First-principles data

1. cubic VAu7 [Fm-3m, #225]: r²SCAN average QTAIM atomic volume of V 11.3 Å^3, average QTAIM atomic volume of Au 18.2 Å^3
2. hexagonal DyMnGa [P-62m, #189]: r²SCAN average QTAIM atomic volume of Dy 18.0 Å^3, average QTAIM atomic volume of Mn 18.1 Å^3, average QTAIM atomic volume of Ga 25.0 Å^3
3. monoclinic C7H7BrO2 [P2_1, #4]: r²SCAN+rVV10 average QTAIM atomic volume of C 8.6 Å^3, average QTAIM atomic volume of H 6.1 Å^3, average QTAIM atomic volume of O 16.7 Å^3, average QTAIM atomic volume of Br 35.3 Å^3
4. monoclinic BiAlGeO5 [C2/c, #15]: r²SCAN average QTAIM atomic volume of Bi 17.2 Å^3, average QTAIM atomic volume of Al 3.3 Å^3, average QTAIM atomic volume of Ge 7.6 Å^3, average QTAIM atomic volume of O 13.2 Å^3
5. trigonal BiGeTeO6 [P-31c, #163]: r²SCAN average QTAIM atomic volume of Bi 18.3 Å^3, average QTAIM atomic volume of Ge 6.2 Å^3, average QTAIM atomic volume of Te 11.5 Å^3, average QTAIM atomic volume of O 13.8 Å^3
6. Y2Pt4AlSi3 [P-4m2]: r²SCAN average QTAIM atomic volume of Y 14.9 Å^3, average QTAIM atomic volume of Pt 25.3 Å^3, average QTAIM atomic volume of Al 6.0 Å^3, average QTAIM atomic volume of Si 12.3 Å^3
7. Hf5IrZn4 [P4/mmm]: r²SCAN average QTAIM atomic volume of Hf 15.6 Å^3, average QTAIM atomic volume of Ir 23.6 Å^3, average QTAIM atomic volume of Zn 18.5 Å^3
8. orthorhombic LaH2At [Pmmn, #59]: r²SCAN average QTAIM atomic volume of La 21.5 Å^3, average QTAIM atomic volume of H 8.6 Å^3, average QTAIM atomic volume of At 41.2 Å^3
9. RbMnBi [P4/nmm]: r²SCAN+rVV10 average QTAIM atomic volume of Rb 31.3 Å^3, average QTAIM atomic volume of Mn 18.4 Å^3, average QTAIM atomic volume of Bi 48.9 Å^3
10. hexagonal LaNiPdGa [P-6m2, #187]: r²SCAN average QTAIM atomic volume of La 22.6 Å^3, average QTAIM atomic volume of Ni 16.6 Å^3, average QTAIM atomic volume of Pd 21.3 Å^3, average QTAIM atomic volume of Ga 17.6 Å^3
11. cubic La6Zn23Ge [Fm-3m, #225]: r²SCAN average QTAIM atomic volume of La 22.5 Å^3, average QTAIM atomic volume of Zn 17.7 Å^3, average QTAIM atomic volume of Ge 29.4 Å^3
12. La2Pt2Ag3 [C2/m]: r²SCAN average QTAIM atomic volume of La 21.5 Å^3, average QTAIM atomic volume of Pt 24.9 Å^3, average QTAIM atomic volume of Ag 20.9 Å^3
13. CsTl2Br2Cl [I4/mmm]: r²SCAN+rVV10 average QTAIM atomic volume of Cs 38.2 Å^3, average QTAIM atomic volume of Tl 34.1 Å^3, average QTAIM atomic volume of Br 40.8 Å^3, average QTAIM atomic volume of Cl 36.3 Å^3
14. TlYBeF6 [P21/m]: r²SCAN average QTAIM atomic volume of Tl 27.4 Å^3, average QTAIM atomic volume of Y 11.6 Å^3, average QTAIM atomic volume of Be 1.3 Å^3, average QTAIM atomic volume of F 14.0 Å^3
15. triclinic C12H13N7O3 [P-1, #2]: r²SCAN+rVV10 average QTAIM atomic volume of C 7.5 Å^3, average QTAIM atomic volume of H 5.1 Å^3, average QTAIM atomic volume of O 17.5 Å^3, average QTAIM atomic volume of N 14.1 Å^3
16. hexagonal La6In2Ge [P-62m, #189]: r²SCAN average QTAIM atomic volume of La 30.1 Å^3, average QTAIM atomic volume of In 42.1 Å^3, average QTAIM atomic volume of Ge 35.4 Å^3
17. monoclinic Ag2ZnGa3 [C2/m, #12]: r²SCAN average QTAIM atomic volume of Ag 18.1 Å^3, average QTAIM atomic volume of Zn 15.0 Å^3, average QTAIM atomic volume of Ga 16.4 Å^3
18. monoclinic Ag2CuZnF6 [P2_1/c, #14]: r²SCAN+U average QTAIM atomic volume of Ag 17.9 Å^3, average QTAIM atomic volume of Cu 8.6 Å^3, average QTAIM atomic volume of Zn 8.2 Å^3, average QTAIM atomic volume of F 11.9 Å^3
19. tetragonal BaNi4Ga2 [P4_2/mnm, #136]: r²SCAN average QTAIM atomic volume of Ba 22.7 Å^3, average QTAIM atomic volume of Ni 14.0 Å^3, average QTAIM atomic volume of Ga 15.8 Å^3
20. triclinic Li3Cu2W4O16 [P1, #1]: r²SCAN average QTAIM atomic volume of Li 2.9 Å^3, average QTAIM atomic volume of Cu 8.9 Å^3, average QTAIM atomic volume of W 9.0 Å^3, average QTAIM atomic volume of O 13.2 Å^3
21. MgScVO4 [C2/m]: r²SCAN+U average QTAIM atomic volume of Mg 5.4 Å^3, average QTAIM atomic volume of Sc 8.1 Å^3, average QTAIM atomic volume of V 8.0 Å^3, average QTAIM atomic volume of O 14.4 Å^3
22. orthorhombic CrIr [Pnma, #62]: r²SCAN average QTAIM atomic volume of Cr 9.6 Å^3, average QTAIM atomic volume of Ir 17.6 Å^3
23. triclinic C12H12Na2O14Rb2 [P-1, #2]: r²SCAN+rVV10 average QTAIM atomic volume of Rb 25.5 Å^3, average QTAIM atomic volume of Na 8.4 Å^3, average QTAIM atomic volume of H 5.0 Å^3, average QTAIM atomic volume of C 6.0 Å^3, average QTAIM atomic volume of O 17.0 Å^3
24. orthorhombic SrCu2ZnGa [Imm2, #44]: r²SCAN average QTAIM atomic volume of Sr 18.6 Å^3, average QTAIM atomic volume of Cu 18.1 Å^3, average QTAIM atomic volume of Zn 19.2 Å^3, average QTAIM atomic volume of Ga 19.8 Å^3
25. RbK2GdF6 [C2/m]: r²SCAN average QTAIM atomic volume of Rb 26.8 Å^3, average QTAIM atomic volume of K 21.6 Å^3, average QTAIM atomic volume of Gd 14.8 Å^3, average QTAIM atomic volume of F 19.2 Å^3
26. tetragonal K3MnBr5 [I4/mcm, #140]: r²SCAN+U+rVV10 average QTAIM atomic volume of K 21.9 Å^3, average QTAIM atomic volume of Mn 14.4 Å^3, average QTAIM atomic volume of Br 41.0 Å^3
27. hexagonal Ba10Al3Ge7 [P6_3/mcm, #193]: r²SCAN average QTAIM atomic volume of Ba 32.1 Å^3, average QTAIM atomic volume of Al 17.7 Å^3, average QTAIM atomic volume of Ge 44.6 Å^3
28. rhombohedral Sc8P3Te3S [R-3m, #166]: r²SCAN average QTAIM atomic volume of Sc 13.3 Å^3, average QTAIM atomic volume of P 30.2 Å^3, average QTAIM atomic volume of Te 37.7 Å^3, average QTAIM atomic volume of S 25.9 Å^3
29. triclinic Na2Ir(OH)6 [P-1, #2]: r²SCAN+rVV10 average QTAIM atomic volume of Na 7.9 Å^3, average QTAIM atomic volume of Ir 12.6 Å^3, average QTAIM atomic volume of O 15.1 Å^3, average QTAIM atomic volume of H 2.4 Å^3
30. monoclinic HgSn3SbAs [P2_1/m, #11]: r²SCAN+rVV10 average QTAIM atomic volume of Hg 28.1 Å^3, average QTAIM atomic volume of Sn 25.1 Å^3, average QTAIM atomic volume of Sb 28.7 Å^3, average QTAIM atomic volume of As 26.2 Å^3
31. monoclinic Rb2Pb2USe6 [C2/m, #12]: r²SCAN+rVV10 average QTAIM atomic volume of Rb 29.5 Å^3, average QTAIM atomic volume of Pb 26.1 Å^3, average QTAIM atomic volume of U 18.9 Å^3, average QTAIM atomic volume of Se 37.9 Å^3
32. tetragonal Ca2FeIr3Si4 [P-4m2, #115]: r²SCAN average QTAIM atomic volume of Ca 12.4 Å^3, average QTAIM atomic volume of Fe 13.7 Å^3, average QTAIM atomic volume of Ir 26.0 Å^3, average QTAIM atomic volume of Si 12.2 Å^3